First-principles data

[MACE-MPA-0 (machine-learned potential)] trigonal TaTi2SiC4 in P3m1, no. 156, -1.6% strain applied along the [0001] axis: cell volume per atom = 13 Å³ per atom